Simulation summary

## Cs7Sr17I39 (P1, #1)
r²SCAN+rVV10 results
first-step mass loss due to I release: 6.9 %

## Ba4SnI5 (C2/m)
r²SCAN+rVV10 results
first-step mass loss due to I release: 9.7 %

## NiSe2I2Br4 (P-1)
r²SCAN+rVV10 results
first-step mass loss due to I release: 32.1 %